fluorite-type CoSi2; DFT (PBEsol) (remark: doubtful); mean density of states in a window of roughly ±0.4 eV centred on EF: 0.357 states/eV per atom